| crystal | space group | theory | remark | result |
|---|---|---|---|---|
| SrK2O2 | C2/m | r²SCAN+D3(BJ) | doubtful: it relaxed to a cell whose proportions differ from the given one's by over 8% | ω_max(Γ) of the simulation cell 400.0 cm^-1 |
| Cs2P2S5O | Imm2 | r²SCAN | - | ω_max(Γ) of the simulation cell 765.1 cm^-1; ΔH_mix relative to CsPS3 (Immm) and CsPO3 (Immm) -3.789 meV/atom |